Within r2SCAN, a Si vacancy near the interface of SiO2 on 4H-SiC(11-20) (5.3 Å into the 4H-SiC from interface 1, at a site bonded to 4 C, Fermi level at the VBM of 4H-SiC, against Si) (remark: one site in one model; not checked against measurements) is found to have a defect formation energy in charge state -1 of 8.49 eV, a defect formation energy in charge state -2 of 10.49 eV, a defect formation energy in charge state -3 of 12.89 eV and a defect formation energy in charge state -4 of 15.80 eV. Within r²SCAN+rVV10//rev-vdW-DF2, CH$_{2}$OH adsorbed on the Al/Cu-terminated (101) surface of θ-CuAl$_{2}$ (remark: the same calculation in rev-vdW-DF2 missed its lab check) is found to have a formation energy relative to CH$_{4}$(g), H$_{2}$O(g) and H$_{2}$(g) of 1.01 eV. Within HSE06, substitutional nitrogen (N_O) near the interface in an amorphous HfO$_{2}$-on-InGaZn$_{4}$O$_{7}$ stack, both layers amorphous (2.8 Å into the amorphous HfO2 from interface 2, at a site bonded to 3 Hf + 1 Zn, Fermi level at the VBM of amorphous InGaZn4O7, against N2 molecules and O2 molecules) (remark: one site in one model; includes a wider rearrangement of the stack; not converged with the cell's size; not checked against measurements) is found to have a defect formation energy in charge state +5 of -4.92 eV, a defect formation energy in charge state +4 of -3.01 eV and a defect formation energy in charge state +1 of 2.64 eV. CHCHCHC surface species on a Ni$_{2}$Al$_{3}$(10$\bar{1}$1) slab with aluminum termination was studied in optB88-vdW//rev-vdW-DF2 (remark: the same calculation in rev-vdW-DF2 missed its lab check), where its formation energy w.r.t. CH$_{4}$(g) + H$_{2}$(g) equals 3.64 eV. Ir(CO) adsorbed on Si-terminated IrSi(011) (axes b < a < c) precovered with 15.3 Si per nm² (supercell area of 1.57 nm²) was studied in r²SCAN+rVV10//rev-vdW-DF2 (remark: the same calculation in rev-vdW-DF2 missed its lab check on clean surfaces; the surface itself rearranges; the layer rearranges into a lower form than its reference; an adsorbed state may be short-lived; the layer is metastable), where its formation energy (reference phases: Ir(s), CH$_{4}$(g), H$_{2}$O(g), H$_{2}$(g)) equals 0.38 eV and its ΔΔE_ads vs. clean surface (positive = weaker binding) equals -1.28 eV. Within r2SCAN, interstitial chlorine in amorphous indium gallium zinc oxide (In:Ga:Zn = 2:1:1) (average over sites, Fermi energy at the conduction band bottom, with respect to ½Cl$_{2}$) (remark: a learned potential made the glass; not checked against measurements) is found to have a formation energy in charge state -1 of -0.98 eV. SiH3SiH2SiH2 adsorbed on Si/Ti-terminated Ti5Si3(0001) was studied in optB88-vdW//rev-vdW-DF2 (remark: the same calculation in rev-vdW-DF2 missed its lab check; the program warned about an electronic state; an adsorbate has partly split; some starts fell apart, so it may be short-lived), where its formation energy w.r.t. SiH$_{4}$(g) + H$_{2}$(g) equals -2.73 eV. Within HSE06, a Si vacancy near the interface of Si3N4 on Si(111) (7.0 Å into the Si from interface 1, at a site bonded to 4 Si, Fermi level at the VBM of Si, against Si) (remark: one site in one model; not checked against measurements) is found to have a defect formation energy in charge state +2 of 4.20 eV, a defect formation energy in charge state +1 of 4.09 eV, a defect formation energy in charge state 0 of 4.02 eV and a defect formation energy in charge state -1 of 4.84 eV. substitutional gallium (Ga_Al) near the interface in an amorphous Al$_{2}$O$_{3}$-on-In$_{3}$GaZn$_{2}$O$_{8}$ stack, both layers amorphous (2.3 Å into the amorphous Al2O3 from interface 2, at a site bonded to 4 O, Fermi level at the VBM of amorphous In3GaZn2O8, against α-Ga and fcc Al) was studied in HSE06 (remark: one site in one model; a hybrid's energy for a metal is a doubtful reference; not checked against measurements), where its defect formation energy in charge state 0 equals 3.04 eV. Within RPBE//rev-vdW-DF2, HCOO adsorbed on Ru(10-15) precovered with 1.8 (Cp) per nm² (1.69 nm² cell) (remark: the same calculation in rev-vdW-DF2 missed its lab check on clean surfaces) is found to have a formation energy relative to H$_{2}$O(g), CH$_{4}$(g) and H$_{2}$(g) of 0.78 eV. Zn_i point defect near the interface of a-Al$_{2}$O$_{3}$ on a-InGaZn$_{4}$O$_{7}$ (0.7 Å into the amorphous Al2O3 from interface 1, bonded to 4 O at charge +2, Fermi level at the VBM of amorphous InGaZn4O7, against hcp Zn) was studied in HSE06 (remark: one site in one model; includes a wider rearrangement of the stack; not converged with the cell's size; a hybrid's energy for a metal is a doubtful reference; not checked against measurements), where its defect formation energy in charge state +2 equals -5.23 eV. SiHI$_{2}$ on the Si-terminated tetragonal WSi$_{2}$(112) surface at an initial O coverage of 12.9 atoms/nm² (supercell area of 1.24 nm²) was studied in r²SCAN+rVV10//rev-vdW-DF2 (remark: the same calculation in rev-vdW-DF2 missed its lab check on clean surfaces; the surface itself rearranges; may include a further rebuilding of the surface), where its formation energy relative to HI(g), SiH$_{4}$(g) and H$_{2}$(g) equals -2.03 eV. Within rev-vdW-DF2, SiBrCl adsorbed on Si-terminated Mo5Si3(110) (remark: this method missed its lab check) is found to have a formation energy (gas-phase reference states: HCl, SiH$_{4}$, HBr, H$_{2}$) of -2.81 eV. Within r2SCAN, interstitial hydrogen near the interfaces of a ZrO$_{2}$/SiO$_{2}$ bilayer dielectric on Si(001) (2.4 Å into the amorphous ZrO2 from interface 2, the first interface of SiO2 with ZrO2, bonded to 1 O at charge +1, bonded to 2 Zr at charge -1, Fermi level at the VBM of Si, against H2 molecules) (remark: one site in one model; not checked against measurements) is found to have a defect formation energy in charge state -1 of 0.44 eV. atomic H adsorbed on Al-terminated γ-TiAl(110) precovered with 6.6 H per nm² (1.37 nm² cell) was studied in RPBE//rev-vdW-DF2 (remark: the same calculation in rev-vdW-DF2 missed its lab check on clean surfaces; the layer has a lower arrangement that the search missed), where its reaction energy of formation from gaseous H$_{2}$ equals -0.13 eV and its ΔΔE_ads vs. clean surface (positive = weaker binding) equals 0.28 eV. Within optB88-vdW//rev-vdW-DF2, CH$_{3}$C(CH)C(CH$_{2}$)CH$_{3}$(ads) on RuAl(110) with Al/Ru termination (remark: the same calculation in rev-vdW-DF2 missed its lab check) is found to have a formation energy w.r.t. CH$_{4}$(g) + H$_{2}$(g) of 4.26 eV. Within r2SCAN, a near-interfacial V_Si center in a Si$_{2}$N$_{2}$O-on-Si(001) stack (9.0 Å inside the Si as measured from interface 2, site with 4 bonds to Si, E$_{F}$ = 0 (VBM of Si), relative to elemental Si) (remark: one site in one model; not checked against measurements) is found to have a defect formation energy in charge state +2 of 4.13 eV. interstitial O in amorphous InGaZnO4 (at a site where it rests at charge 0 as a peroxide ion, with O bonded to Ga at 1.86 Å, and O bonded to Zn at 2.01 Å, In at 2.15 Å, Fermi level at the conduction band minimum, against ½O2) was studied in HISS (remark: a learned potential made the glass; not checked against measurements, and a related check on crystals missed; one site in one model; includes a lasting rearrangement of the glass), where its formation energy in charge state -2 equals -2.36 eV. missing N atom near the interface of a Si$_{3}$N$_{4}$ film on GaN(1$\bar{1}$00) (3.4 Å into the GaN from interface 2, at a site bonded to 4 Ga, Fermi level at the VBM of GaN, against N2 molecules) was studied in r2SCAN (remark: one site in one model; not checked against measurements), where its defect formation energy in charge state +1 equals 1.90 eV, its defect formation energy in charge state 0 equals 4.09 eV and its defect formation energy in charge state -1 equals 6.48 eV. Within r2SCAN, O vacancy near the amorphous HfO$_{2}$/amorphous Al$_{2}$O$_{3}$ interface (5.5 Å deep in amorphous HfO$_{2}$ measured from interface 1, site bonded to 3 Hf atoms, Fermi level at its own VBM, O$_{2}$ molecules as reservoir) (remark: one site in one model; not checked against measurements) is found to have a defect formation energy in charge state 0 of 6.60 eV. F-doped amorphous In-Zn-O (one F_O, In:Zn = 5:1) (O site originally coordinated by Zn (2.07 Å) and three In (2.16, 2.19, 2.33 Å), E$_{F}$ at the CBM, referenced to ½F$_{2}$ and ½O$_{2}$) was studied in r2SCAN (remark: a learned potential made the glass; not checked against measurements; one site in one model; includes a lasting rearrangement of the glass), where its formation energy in charge state +1 equals -1.93 eV. Within HSE06 (relaxed in HSE06), a single F-for-O substitution in an amorphous oxide with cation composition In:Ga:Zn = 1:4:1 (O site with nearest neighbors before doping at 1.82, 2.03, 2.18 Å (Ga) and 2.34 Å (In), E$_{C}$ − E$_{F}$ = 0, energies referred to ½F$_{2}$ and ½O$_{2}$) (remark: a learned potential made the glass; not checked against measurements; one site in one model) is found to have a formation energy in charge state +1 of -0.11 eV and a formation energy in charge state -1 of 0.28 eV. Within r²SCAN+rVV10//rev-vdW-DF2, adsorbed cyclo[CCHCHCHCHCHCHCH] on η2-phase CuAl(001) with Al/Cu termination (lattice axes ordered b < c < a) (remark: the same calculation in rev-vdW-DF2 missed its lab check) is found to have a formation energy w.r.t. CH$_{4}$(g) + H$_{2}$(g) of 10.32 eV. a molecule of O$_{2}$ occupying an interstice in an amorphous oxide of In and Ga in the atomic ratio 3:1 (void-adjacent site where it sits as triplet O$_{2}$ in charge state 0, neither O bonded to a metal, E$_{F}$ at the CBM, relative to O$_{2}$ gas) was studied in HSE06 (remark: a learned potential made the glass; not checked against measurements, and a related check on crystals missed; without dispersion; one site in one model), where its formation energy in charge state 0 equals 1.63 eV, its formation energy in charge state -1 equals 1.23 eV and its formation energy in charge state -2 equals 1.04 eV. H_i point defect near the interface of a-Al$_{2}$O$_{3}$ on a-InGa$_{3}$Zn$_{2}$O$_{8}$ (5.5 Å from interface 2 in a-InGa$_{3}$Zn$_{2}$O$_{8}$, bonded to 1 O for q = +1 and to 2 Ga for q = -1, E$_{F}$ at the VBM of a-InGa$_{3}$Zn$_{2}$O$_{8}$, relative to H$_{2}$ molecules) was studied in HISS (remark: one site in one model; its depth differs with its charge; not checked against measurements), where its defect formation energy in charge state +1 equals -4.01 eV and its defect formation energy in charge state -1 equals 4.48 eV. interstitial oxygen in amorphous indium gallium zinc oxide (In:Ga:Zn = 1:3:6) (site whose q = 0 relaxed structure is a peroxide, Zn–O distances 1.96 and 1.98 Å to one O and 2.01 and 2.07 Å to its partner, n-type limit with E$_{F}$ at the CBM, ½O$_{2}$ reservoir) was studied in r2SCAN (remark: a learned potential made the glass; not checked against measurements, and a related check on crystals missed; a single hole may be bound too weakly; one site in one model), where its formation energy in charge state -1 equals -0.40 eV. Within r2SCAN, a single O vacancy in the near-interface region of an amorphous SiO$_{2}$/(010)-oriented β-Ga$_{2}$O$_{3}$ structure (4.3 Å into the amorphous SiO2 from interface 1, at a site bonded to 2 Si, Fermi level at the VBM of β-Ga2O3, against O2 molecules) (remark: one site in one model; a nearby site is lower; a lower state of another sort isn't counted; not converged with the cell's size; not checked against measurements) is found to have a defect formation energy in charge state +2 of 2.43 eV. CHOH on Rh(111) precovered with C5HF6O2 (hfac) at 1.3 per nm² (1.57 nm² cell, hfac: hexafluoroacetylacetonate) was studied in r²SCAN+rVV10//rev-vdW-DF2 (remark: the same calculation in rev-vdW-DF2 missed its lab check on clean surfaces; the slab's lower magnetic state isn't used), where its formation energy relative to CH$_{4}$(g), H$_{2}$O(g) and H$_{2}$(g) equals 1.00 eV. Within HSE06, O_i point defect near the interface of a-Al$_{2}$O$_{3}$ on a-SiO$_{2}$ (0.9 Å from interface 2 on the amorphous Al$_{2}$O$_{3}$ side, Fermi level at the a-Al$_{2}$O$_{3}$ VBM, O$_{2}$ molecules as reference, 4 Al neighbours (q = +2), 4 Al neighbours (q = -2)) (remark: one site in one model; the defect moves or rebonds away from this site; not converged with the cell's size; not checked against measurements) is found to have a defect formation energy in charge state +1 of 0.80 eV. Within rev-vdW-DF2, SiBrCH3 adsorbed on Sc/Si-terminated ScSi(010) (axes c < a < b) (remark: this method missed its lab check; some starts fell apart, so it may be short-lived) is found to have a formation energy (gas-phase reference states: CH$_{4}$, SiH$_{4}$, HBr, H$_{2}$) of -0.11 eV. Within optB88-vdW//rev-vdW-DF2, SiH$_{3}$SiH$_{2}$* on Mo$_{3}$Si(110) (Si-terminated) with 8.9 Cl per nm² pre-adsorbed (supercell area of 1.35 nm²) (remark: the same calculation in rev-vdW-DF2 missed its lab check on clean surfaces; the layer rearranges into a higher form than its reference, and a lower one may exist) is found to have a formation energy w.r.t. SiH$_{4}$(g) + H$_{2}$(g) of 0.72 eV. CH$_{3}$C(CH$_{2}$)CH$_{2}$(ads) on HfN(100) with Hf/N termination was studied in RPBE//rev-vdW-DF2 (remark: the same calculation in rev-vdW-DF2 missed its lab check), where its formation energy w.r.t. CH$_{4}$(g) + H$_{2}$(g) equals 3.38 eV.